First-principles data

* NbFeCo4 in #216, neutral Nb(Fe) defect, calculated in a cell of 24 atoms: PBEsol+DMFT largest lasting moment of a d shell in the paramagnet 2.189 μB, largest instantaneous moment of a d shell 2.542 μB
* V4Fe5Ga in #123: PBEsol+DMFT largest lasting moment of a d shell in the paramagnet 0.757 μB, largest instantaneous moment of a d shell 1.871 μB, mass enhancement of the quasiparticles 1.792
* Mo3VSe4Te4 in #156, S(Te) defect (site 4 of 4), 8.33% S doping: PBEsol+DMFT largest lasting moment of a d shell in the paramagnet 0.689 μB, largest instantaneous moment of a d shell 1.944 μB
* YFePdSi2 in I-4m2, (100) surface, 7.9 Å film: PBEsol+DMFT largest lasting moment of a d shell in the paramagnet 1.182 μB, largest instantaneous moment of a d shell 2.005 μB, mass enhancement of the quasiparticles 1.829
* Ta3Mo4Cr in #123, Co(Cr) defect, site fraction 1/4: PBEsol+DMFT largest lasting moment of a d shell in the paramagnet 0.852 μB, largest instantaneous moment of a d shell 1.945 μB
* LaCuO3 in Imma: PBEsol+DMFT largest lasting moment of a d shell in the paramagnet 0.108 μB, largest instantaneous moment of a d shell 0.941 μB
* Y2Co5Ni5 in #47: PBEsol+DMFT largest lasting moment of a d shell in the paramagnet 0.796 μB, largest instantaneous moment of a d shell 1.609 μB
* ordered TiTa0.25Nb0.75Ru2 in #166: PBEsol+DMFT largest lasting moment of a d shell in the paramagnet 0.132 μB, largest instantaneous moment of a d shell 1.724 μB
* CaFe4Al8 in #12: PBEsol+DMFT largest lasting moment of a d shell in the paramagnet 1.006 μB, largest instantaneous moment of a d shell 1.921 μB
* SrCu3O4 in #65, neutral V(Sr) defect, calculated in a cell of 32 atoms: PBEsol+DMFT largest lasting moment of a d shell in the paramagnet 0.609 μB, largest instantaneous moment of a d shell 0.917 μB
* Fe3Co2Ni in P4mm: PBEsol+DMFT largest lasting moment of a d shell in the paramagnet 1.780 μB, largest instantaneous moment of a d shell 2.371 μB, mass enhancement of the quasiparticles 2.880
* FeCoPd4 in #123, (110) facet, 7.6 Å thick: PBEsol+DMFT largest lasting moment of a d shell in the paramagnet 3.063 μB, largest instantaneous moment of a d shell 3.159 μB
* CoPt5Ni4 in #123, Zn(Pt) defect (site 2 of 3), 10% Zn doping: PBEsol+DMFT largest lasting moment of a d shell in the paramagnet 1.311 μB, largest instantaneous moment of a d shell 1.827 μB
* Sr2NbO4 in #139, (100) facet, 4.0 Å thick: PBEsol+DMFT largest lasting moment of a d shell in the paramagnet 0.326 μB, largest instantaneous moment of a d shell 1.448 μB, mass enhancement of the quasiparticles 1.329
* SrCaIr3Rh in R3m: PBEsol+DMFT largest lasting moment of a d shell in the paramagnet 0.086 μB, largest instantaneous moment of a d shell 1.163 μB, mass enhancement of the quasiparticles 1.039
* Fe3Sn, (10-10)-oriented film, ca. 9 Å thick: PBEsol+DMFT largest lasting moment of a d shell in the paramagnet 2.228 μB, largest instantaneous moment of a d shell 2.559 μB
* Ca2CoNiO2 in I-42m: PBEsol+DMFT largest lasting moment of a d shell in the paramagnet 1.153 μB, largest instantaneous moment of a d shell 1.474 μB
* monoclinic Ba2TiO4, H(O) defect (site 1 of 4), site fraction 1/16: PBEsol+DMFT largest lasting moment of a d shell in the paramagnet 0.861 μB, largest instantaneous moment of a d shell 1.409 μB
* Ta2WVS8 in #25, Cl(S) defect (next to 1 Ta and 2 V), site fraction 1/16: PBEsol+DMFT largest lasting moment of a d shell in the paramagnet 0.874 μB, largest instantaneous moment of a d shell 1.965 μB
* MnAsSe in #14, (001) facet, 10.7 Å thick: PBEsol+DMFT largest lasting moment of a d shell in the paramagnet 2.833 μB, largest instantaneous moment of a d shell 3.144 μB
* ordered ReO3-type FeZrF6, neutral V(Fe) defect, calculated in a cell of 32 atoms: PBEsol+DMFT largest lasting moment of a d shell in the paramagnet 4.851 μB, largest instantaneous moment of a d shell 4.866 μB
* ScV2B6 in #191: PBEsol+DMFT largest lasting moment of a d shell in the paramagnet 0.163 μB, largest instantaneous moment of a d shell 1.781 μB, mass enhancement of the quasiparticles 1.198
* ordered TaW0.5Mo0.5S4 in #187: PBEsol+DMFT largest lasting moment of a d shell in the paramagnet 0.050 μB, largest instantaneous moment of a d shell 1.740 μB
* CaMnGe2O7 in #5: PBEsol+DMFT largest lasting moment of a d shell in the paramagnet 2.972 μB, largest instantaneous moment of a d shell 3.163 μB